## F overlayer of adatoms on Al-terminated Ni2Al3(10-11), 1.21 nm² surface supercell
optB88-vdW//rev-vdW-DF2 results
remark: not checked against measurements; the surface itself rearranges; may be far too high, as forms that rebuild the surface were set aside
mean reaction energy per adsorbate for forming the adlayer from F2(g), at 19.0 nm⁻²: -4.50 eV
mean reaction energy per adsorbate for forming the adlayer from F2(g), at 19.9 nm⁻²: -4.45 eV

## amorphous Ga-Zn-O with Ga:Zn = 5:1, Ga atom (neighbours O at 1.87, 1.95, 2.00 and 2.02 Å; H at 1.69 Å; nearest metal Ga at 2.99 Å; 1.69 Å from the defect) at an O vacancy holding two H (charge 0; as two H on metals; the missing O was bonded to 2 Ga and 1 Zn; nearest metals Ga at 1.7 Å, Ga at 1.9 Å, Zn at 2.0 Å, Ga at 3.0 Å and Ga at 3.2 Å)
r2SCAN ΔSCF results
remark: not checked against measurements; a learned potential made the glass
EB(Ga 2p) − ⟨EB(Ga 2p, defect-free film)⟩: -0.37 eV

## Ir3Li (space group #44), orientation-averaged, single crystal, diffuse surface scattering (p = 0)
r2SCAN with spin–orbit coupling + a Boltzmann size-effect model results
remark: not checked against measurements; its bulk resistivity comes from a calculation that missed its lab check
electrical resistivity at T = 295 K for a square cross-section interconnect line with 5 nm width: 40.3 μΩ·cm
electrical resistivity at T = 295 K for a square cross-section interconnect line with 10 nm width: 30.2 μΩ·cm
electrical resistivity at T = 295 K for a square cross-section interconnect line with 20 nm width: 25.2 μΩ·cm
electrical resistivity at T = 295 K for a square cross-section interconnect line with 50 nm width: 22.4 μΩ·cm

## amorphous In-Ga-Zn oxide (In:Ga:Zn = 1:1:2), Ga atom (bonded to 4 O; 3.17 Å from the defect) at an O vacancy (charge +2; the missing O was bonded to 1 In and 2 Ga; nearest metals Ga at 1.8 Å, In at 2.4 Å, Ga at 2.7 Å, Ga at 3.2 Å and In at 3.6 Å)
HSE06 on r2SCAN geometries results
remark: such values missed their lab check; a learned potential made the glass
quadrupole interaction constant C_Q of the ⁷¹Ga nucleus: 20.5 MHz

## Si–Ge bond oxidation in SiH2(OH)-GeH3 (SiGe cluster model) by aqueous H2SO5, 3 additional explicit water molecules, 1 M preassociated etchant, stepwise oxidation
r2SCAN-D4/SMD//B3LYP-D4 results
remark: this method missed its lab check; the change with temperature is unreliable; a lower path may exist; ωB97M-V's barriers for Ge and SiGe are far above those from measured etch rates
common logarithm of the transition-state theory (TST) rate per bond per second with 1 molar pre-associated etchant at 80 °C: 2.5
common logarithm of the transition-state theory (TST) rate per bond per second with 1 molar pre-associated etchant at 130 °C: 3.0

## substitutional Mn (for Al) at the NiAl/wurtzite-AlN (110)/(000-1) coincidence interface, AlN N-terminated, A = 0.93 nm² per solute, coincidence lattice of 8:11 surface meshes, azimuthal rotation 12.4°, AlN strained by 3.7% and -2.7%
DFT (r2SCAN) results
remark: not checked against measurements; an idealized interface, with no sites tried inside the AlN; the conductor would break within itself first
free-surface segregation energy (substitutional, bulk NiAl reference, solute on the NiAl fracture face, negative = binding): -0.28 eV

## 4H-SiC(11-20)/SiO2 interface structure, Si atom (bonded to 4 C at 1.87 to 1.95 Å; 3.0 Å from the defect's centre; 3.8 Å into the 4H-SiC from the interface) at a Si vacancy (charge -1; spin moment 1 μB; 2.2 Å into the 4H-SiC from the interface) in a stack
PBEsol ΔSCF on HSE06 geometries results
remark: atoms' shifts narrowly missed their lab check; one small model of the interface; includes a wider rearrangement of the stack; atoms move off their sites; the frozen core made Si's shifts 12% too large in test molecules
ΔEB^initial(Si 2p) vs. the same atom without the defect: -0.24 eV
core-hole screening contribution to the Si 2p shift with respect to the same atom in the absence of the defect: -0.04 eV

## bare RuO2(110), reaction NH3 → NH2* + H* (dissociative adsorption), 1.18 nm² cell
r2SCAN+rVV10 results
remark: r2SCAN+rVV10's magnetism here may be an artefact
net Bader charge of the reacting Ru atom at the saddle point: 1.81 e
net Bader charge of the reacting O atom at the saddle point: -1.04 e
net Bader charge of the reacting N atom at the saddle point: -1.11 e
net Bader charge of the reacting H atom at the saddle point: 0.59 e

## the reaction H2* → 2 H* on Ru(10-15) precovered with 1.8 chd per nm², 1.69 nm² cell, chd: 1,3-cyclohexadiene
harmonic transition-state theory on rev-vdW-DF2 results
remark: this method missed its lab check on clean surfaces' barriers
common logarithm of the rate constant of the back reaction in s⁻¹ per site, at 300 °C and unit coverages: 7.0
log10 of the probability of reaction per impinging gas molecule at 300 °C, provided the layer does not block it: 0.0

## originally adsorbate-free Si(100) with buckled dimer rows in p(2×2) order, with 5.1 HBr nm⁻² added by adsorption, removal of one surface atom as SiBr3(g), surface unit cell of 1.18 nm²
r2SCAN+rVV10 results
remark: not checked against measurements; a rebuilt layer, which a real surface needn't reach; an upper bound
energy cost of removal at the easiest site found, with any ligands abstracted from the surface: 3.11 eV

## amorphous Ga-Zn-O with Ga:Zn = 2:1, Zn atom (bonded to 5 O; to 4 O without the defect; 2.81 Å from the defect) at interstitial H (charge -1; as H on metal; nearest metals Ga at 1.6 Å, Ga at 2.7 Å, Zn at 2.8 Å, Zn at 3.0 Å and Ga at 3.0 Å)
DFT (r2SCAN) results
remark: not checked against measurements; a learned potential made the glass; usually not the lowest form at this charge; includes a lasting rearrangement of the glass; without the cell's charged background, about 0.2 eV higher per unit of positive charge; with the core hole its sign may differ
ΔEB(Zn 1s, initial state) with respect to the pristine-film Zn average: 0.14 eV
Zn 1s binding energy shift in the initial-state approximation, relative to the same atom without the defect: -0.40 eV

## tungsten disulfide, W PKA, 2H stacking, CN = 6 (S), 150-atom cell, 0 K, cell parameters from r2SCAN+rVV10, launched in the [-1 0.5 0.5 0.29] direction, 24° off the nearest bond, miss distance 1.0 Å from the S atom 2.2 Å in front, one MD trajectory, 20.6 eV PKA
RPBE on r2SCAN geometries results
remark: not checked against measurements
trajectory's peak potential energy above that of the defect-free crystal: 16.59 eV

## surface reaction AlH(CH3)2Cl* → AlH(CH3)Cl* + CH3* on θ-phase CuAl2(101) (Al/Cu termination)
harmonic transition-state theory on optB88-vdW//rev-vdW-DF2 results
remark: the same calculation in rev-vdW-DF2 missed its lab check on barriers; a bond is so stretched that an adsorbate may be little more than its pieces; the barrier may be far too high, as the path may not begin at the reactant's lowest pose
log10 of the forward rate coefficient in s⁻¹ at 200 °C: 4.0
log10 of the forward rate coefficient in s⁻¹ at 300 °C: 5.5
log10 of the forward rate coefficient in s⁻¹ at 400 °C: 6.5

## clean nickel (111) surface, ordered monolayer of the carboxylic acid C3H6O2 (R-COOH → RCOO* + ½ H2, R = ethyl), 3.85 molecules/nm², 1 per cell
rev-vdW-DF2 results
remark: this kind of calculation missed its lab check; such changes were mostly too negative
work-function modification Δϕ due to the coating: -1.40 eV

## HfO2 (space group Pca21), In on Hf's site, net spin 1 μB at charge 0 and 0 μB at charge -1
DD-r2SCAN + one-dimensional multiphonon theory with HSE06 coupling results
remark: the same atoms are lower as another defect; from an extrapolated curve; near or past the s-wave limit, so it only shows fast capture; such values missed their lab check badly, and real capture can be far faster
direct multiphonon hole capture cross-section at 300 K, charge state -1: 3.8e-13 cm²

## Si–Ge bond oxidation in Si(OH)2F-GeH3 (SiGe cluster model) by aqueous H2O2, stepwise oxidation mechanism, 3 additional explicit waters, etchant concentration 1 mol/L
ωB97M-V/SMD//B3LYP-D4 results
remark: this method missed its lab check
ΔG of the reactant complex vs. separated reactants (25 °C): 18.7 kJ/mol
ΔGIM relative to the sum of the isolated reactants (adduct intermediate, T = 25 °C): 57.2 kJ/mol
free energy of the second transition state (formation of the Ge-O bond, cleavage of the Si-Ge and O-O bonds and hydrogen transfer) with respect to the isolated reactants at 25 °C: 85.2 kJ/mol
G(product complex) − G(separated reactants) at 25 °C: -457.8 kJ/mol

## zirconium silicate (space group #141), Vac_{O}-Al_{Si} pair, charge +2, spin 1/2, about C1 symmetry, nucleus: Si with 4 O at 1.61 to 1.68 Å, 3.31 Å from the atom with the most spin
PBEsol on HSE06 geometries results
remark: the isotropic part lacks core polarization
²⁹Si a_iso: 1.94 MHz
anisotropic part b of the silicon-29 hyperfine interaction (where A∥ = a + 2b): -0.36 MHz

## α-cristobalite SiO2 (101) with silanol number αOH = 4.9 nm⁻² (single silanols), C atom (in C5CrO5; bonded to O and Cr; C-O 1.15 Å, C-Cr 1.89 Å; one of 4 alike) of the adsorbed product of the step Cr(CO)6 → Cr(CO)5* + CO, surface coverage 0.61 nm⁻²
HSE06 ΔSCF on r2SCAN+rVV10 geometries results
remark: its lab check passed, but had no case like this; the product may have lower forms; less sure, as electrons probably drifted into a level that the hole pulls down
EB(C 1s) (adsorbate-free surface E_vac = 0, calibrated to one experimental line): 292.74 eV

## near-interface V_Ga-H defect in an Al2O3/GaN(0001) stack, 3.4 Å into the GaN from its (0001) gallium-face interface with Al2O3 (interface 1)
TASK results
remark: one site in one model; one charge is only metastable; the defect moves or rebonds away from this site; includes a wider rearrangement of the stack; an unsure charge correction; the same calculation in HSE06 missed its lab check
energy of the +5/+4 transition level relative to the valence-band edge of GaN: -0.80 eV

## tantalum hemicarbide (space group #164), vacancy-mediated titanium diffusion, substituting for Ta, as a complex with a vacant Ta site
PBEsol on r2SCAN geometries results
remark: not checked against measurements; activation energies built on it missed their lab check
Em in the (001) plane: 3.38 eV
upper bound on the barrier to 3D long-range migration, Em: 5.83 eV
E_saddle,max (solute hops) − E_min (solute–vacancy pair): 2.65 eV

## amorphous multicomponent oxide with In, Ga and Zn cations in a mole ratio of 1:1:4, O atom (bonded to 1 In, 1 Ga and 2 Zn at 1.86 to 2.25 Å), defect-free, melt-quenched sample 5
LAK on r2SCAN geometries results
remark: such values missed their lab check; a learned potential made the glass; the sign means little, as η is near 1
¹⁷O QCC (C_Q): 1.57 MHz

## InAl3P4 (space group P-43m), I on P's site, an ordered alloy
r2SCAN with HSE06 band edges results
remark: a further charge may be stable
most positive stable charge: 2 e
q_min (lowest stable charge state): 0.00 e

## amorphous In-Ga-Zn oxide (In:Ga:Zn = 1:4:1), O atom (bonded to 2 Ga and 1 Zn at 1.86 to 1.97 Å), defect-free, quenched sample 3
LAK on r2SCAN geometries results
remark: such values missed their lab check; a learned potential made the glass; the sign means little, as η is near 1
¹⁷O QCC (C_Q): -4.67 MHz

## wurtzite GaN (space group P63mc), Be on Ga's site next to In on Ga's site, charge 0, spin 1/2, about C1 symmetry, nucleus: N with 4 Ga at 1.95 to 1.96 Å, 2.98 Å from the atom with the most spin
r2SCAN on HSE06 geometries results
remark: in a test radical the isotropic part was over 25% off the all-electron value
isotropic hyperfine parameter A_iso of ¹⁴N: 4.83 MHz
nitrogen-14 anisotropic hyperfine parameter (A∥ − a)/2: 2.84 MHz